At the RPBE at r2SCAN's lattice level, F on O's site next to N on O's site in hexagonal La2O3 (space group P-3m1) (charge 0, at a 6-fold site of O and a 4-fold site of O, Cs symmetry) shows an interatomic distance d_N–La from the defect N, averaged over 4 adjacent La atoms of 2.352 Å and an interatomic distance d_F–La from the defect F, averaged over 6 adjacent La atoms of 2.803 Å.